a-SiO2 slab with 4.1 surface OH per nm², reaction C11H19O2* + H2 → Hthd + H* at a full inhibitor layer of 2,2,6,6-tetramethyl-3,5-heptanedione (enol) (bound by Hthd + OH* → C11H19O2* + H2O; 1.4 per nm²), 1.45 nm² periodic slab, gas held at 10 Pa by transition-state theory on r2SCAN+rVV10 (remark: this method missed its lab check on layers' densities and losses; one patch of a glass that a learned potential made; the loss may only thin the layer; the reference surface relaxed to a lower form; the slab has a lower form) => log10 of net reaction events per site per second at 150 °C, disregarding competing reactions -20.8, log10 of net reaction events per site per second at 250 °C, disregarding competing reactions -16.4, log10 of net reaction events per site per second at 350 °C, disregarding competing reactions -13.4, log10 of net reaction events per site per second at 450 °C, disregarding competing reactions -11.2